According to DFT-r2SCAN, CaCuSbF (P4/nmm, No. 129) has a volume of 18.7 Å3/atom. According to DFT-r2SCAN, the silver mercury fluoride AgHgF4 (I4/mcm, No. 140) has a ρ of 7.58 g/cc, an energy relative to competing phases of -6 meV/atom and a cohesive energy (E_coh) of 2.62 eV per atom. At the DFT-PBE level, Sr2Si (P-62m) shows a ρ of 3.35 g/cc, an energy relative to competing phases of 39 meV/atom, a cohesive energy (E_coh) of 2.93 eV per atom and a D(EF) of 0.021 per eV per atom. At the DFT-r2SCAN level, CsCl-type HfRh shows a calculated E_gap of 0.00 eV. Measurements on HfRh (phase not stated) find a band gap of 0 eV (a metal, no gap).